Calculated properties

Cu2AlGaSSe3 (P1) by AM05 (remark: doubtful: it includes the strain energy of another functional's geometry) => E_form -0.51 eV/atom
In2GaP3 (Immm) by SCAN (remark: doubtful: it includes the strain energy of another functional's geometry) => E_form 0.01 eV/atom
GdZn2SiGe (P4/mmm) by MACE-MPA-0 (machine-learned potential) => E_form -0.38 eV/atom
Hf4Ge3Sn (Cmm2) by r²SCAN => E_form -0.34 eV/atom
Nb2Co8NiGa (P3m1) by TM (remark: doubtful: it includes the strain energy of another functional's geometry) => E_form -0.06 eV/atom
In4SbAs3Si4S4 (R3m) by r²SCAN => E_form -0.06 eV/atom
NbCo2Al3 (P4/mmm) by mBEEF => E_form -0.58 eV/atom
La2AlTe (R-3m) by LDA (remark: doubtful: it includes the strain energy of another functional's geometry) => E_form -0.78 eV/atom
Rh4Pt (R-3m) by PBEsol => E_form 0.00 eV/atom
AgMoP2S6 (P2/c) by LDA (remark: doubtful: it includes the strain energy of another functional's geometry) => E_form -0.45 eV/atom
Hg2Zn3S4Te (R3m) by PET-OMAD-S (machine-learned potential) => E_form -0.47 eV/atom
Ag2CuAsSe4 (Aem2) by PET-MAD-S 1.6 (machine-learned potential) => E_form -0.09 eV/atom
SrAl2PtO6 (R-3) by MACE-MPA-0 (machine-learned potential) => E_form -2.46 eV/atom
CaYCu4 (F-43m) by MS-PBEl => E_form -0.10 eV/atom
PbZnS2 (P4/mmm) by r²SCAN => E_form -0.44 eV/atom
NaHgPbSb (F-43m) by LDA => E_form -0.18 eV/atom
Co3AgCu3 (Imm2) by LDA (remark: doubtful: it includes the strain energy of another functional's geometry) => E_form 0.21 eV/atom
CuTa2Sb3 (P-4m2) by HSE06 (remark: doubtful: it includes the strain energy of another functional's geometry) => E_form -0.14 eV/atom
HfZrGeSe6 (P3m1) by LDA (remark: doubtful: it includes the strain energy of another functional's geometry) => E_form -0.70 eV/atom
VAg5 (P2/m) by SOGGA (remark: doubtful: it includes the strain energy of another functional's geometry) => E_form 0.24 eV/atom
CsHg2GaTe4 (I222) by PBEsol => E_form -0.40 eV/atom
VSnO4 (Pmc21) by r²SCAN+rVV10 => E_form -2.16 eV/atom
Cu2TeS (Cmc21) by r²SCAN => E_form -0.08 eV/atom
IrWO4 (I41md) by vdW-DF-cx (remark: doubtful: it includes the strain energy of another functional's geometry) => E_form -1.44 eV/atom